Computed values

interstitial C near the interface of SiO2 on 4H-SiC(1-100), 1.0 Å into the amorphous SiO2 from interface 2, bonded to 1 C + 1 O at charge +2, bonded to 1 C + 1 O + 1 Si at charge -2 / TASK (remark: one site in one model; includes a wider rearrangement of the stack; the defect moves or rebonds away from this site; not converged with the cell's size; the same calculation in HSE06 missed its lab check) / thermodynamic charge-state transition energy (+2/0) measured from the valence band top of 4H-SiC: 0.01 eV